tetragonal triiron boride (space group I-4) | DFT (r2SCAN) | formation energy -0.1 eV/atom
Ca3Ag4Au3 (space group Pnma) | DFT (r2SCAN) | formation energy -0.5 eV/atom
Cr2SnBi4 (space group P-3m1) | r2SCAN+rVV10 | formation energy 0.1 eV/atom
AgGeSb2 (space group P63/mmc) | r2SCAN+rVV10 | formation energy 0.2 eV/atom
NaBaAlWO6 (space group P4/nmm) | DFT (r2SCAN) | formation energy -2.8 eV/atom
W2RuSi3 (space group P1) | DFT (r2SCAN) | formation energy -0.3 eV/atom
CsMn2TeF3 (space group I-4m2) | DFT (r2SCAN) | formation energy -2.2 eV/atom
ZnHfO3 (space group P21) | DFT (r2SCAN) | formation energy -2.9 eV/atom
SrAgTiNbO6 (space group I-4) | DFT (r2SCAN) | formation energy -2.8 eV/atom
Pt4Ge (space group I4/mmm) | DFT (PBEsol) | formation energy -0.2 eV/atom
CsSrH3 (space group Pm-3m) | SCAN | formation energy -0.5 eV/atom
GdBi3O6 (space group C2/c) | r2SCAN+rVV10 | formation energy -1.9 eV/atom
Li4NbV2Mo5N12 (space group P321) | DFT (r2SCAN) | formation energy -1.0 eV/atom
V2ReMn (space group Fm-3m) | DFT (r2SCAN) | formation energy -0.3 eV/atom
ErFe3N4 (space group I-42m) | DFT (r2SCAN) | formation energy -0.5 eV/atom
MnInO(AsO4) (space group Cc) | r2SCAN+U+rVV10 | formation energy -1.8 eV/atom
Zr2W3B3 (space group Cmcm) | DFT (r2SCAN) | formation energy -0.5 eV/atom
Cr2Cu5Ga3 (space group P21/m) | DFT (r2SCAN) | formation energy -0.1 eV/atom
SrY2ZnO5 (space group Pna21) | DFT (r2SCAN) | formation energy -3.1 eV/atom
Hf2Se5 (space group C2/m) | r2SCAN+rVV10 | formation energy -1.3 eV/atom
Ta2MoC2 (space group P4/nmm) | DFT (r2SCAN) | formation energy -0.6 eV/atom
AuIrO4 (space group P-1) | DFT (r2SCAN) | formation energy -0.4 eV/atom
Ti2Mn3Sb (space group P-3m1) | DFT (r2SCAN) | formation energy -0.2 eV/atom
Lu2TiO5 (space group Pnma) | r2SCAN+U | formation energy -3.7 eV/atom
ZnRh2O5 (space group Pmn21) | DFT (r2SCAN) | formation energy -1.1 eV/atom
SrZnTe2 (space group P21/c) | DFT (r2SCAN) | formation energy -1.2 eV/atom
Sn2GeAs4 (space group I-4) | r2SCAN+rVV10 | formation energy 0.0 eV/atom
Mn3Ir4 (space group R3) | DFT (r2SCAN) | formation energy -0.3 eV/atom
tetragonal silver indium sulfide | DFT (r2SCAN) | formation energy -0.6 eV/atom
TiRuS3 (space group R-3) | r2SCAN+rVV10 | formation energy -1.1 eV/atom
Sn2VO6 (space group P21) | r2SCAN+U+rVV10 | formation energy -2.1 eV/atom
Au2WSiTe5 (space group P-4m2) | r2SCAN+rVV10 | formation energy 0.2 eV/atom